Calculated properties

formula & case & theory & remark & result \\
\hline
(100)-oriented TiN with 16.8 × 10¹⁴ fluorine atoms/cm² added to its bare surface & recoil ejection of F from the surface, kick along the outward normal to the F atom, which has 1 F-Ti bond to the surface and is outermost, 0.71 nm² cell at 0 K & r²SCAN molecular dynamics & not checked against measurements & estimated outward translational energy of the desorbed F atom after a recoil of 8.108 eV 2.30 eV \\
HF/Si(100) at a coverage of 5.1 HF per nm² (starting from the clean p(2×2) buckled-dimer surface) & recoil ejection of F from the surface, kick along the outward normal to the F atom, which has 1 F-Si bond to the surface and is outermost, 1.18 nm² cell at 0 K & r²SCAN molecular dynamics & not checked against measurements & estimated outward translational energy of the desorbed F atom after a recoil of 7.753 eV 0.15 eV; estimated outward translational energy of the desorbed F atom after a recoil of 9.009 eV 1.79 eV \\
clean Cu(111) surface after addition of 1.5 F/nm² & recoil ejection of F from the surface, kick along the outward normal to the F atom, which has 3 F-Cu bonds to the surface and is outermost, 0.66 nm² cell at 0 K & r²SCAN molecular dynamics & not checked against measurements & estimated outward translational energy of the desorbed F atom after a recoil of 6.109 eV 1.90 eV \\
initially bare α-quartz SiO2(0001), closed by siloxane bridges, then modified (added HF: 0.7 per nm²) & recoil ejection of F from the surface, kick along the outward normal to the F atom, which has 1 F-Si bond to the surface and is outermost, 1.44 nm² cell at 0 K & r²SCAN molecular dynamics & not checked against measurements & estimated outward translational energy of the desorbed F atom after a recoil of 8.162 eV 0.03 eV; estimated outward translational energy of the desorbed F atom after a recoil of 10.18 eV 2.54 eV \\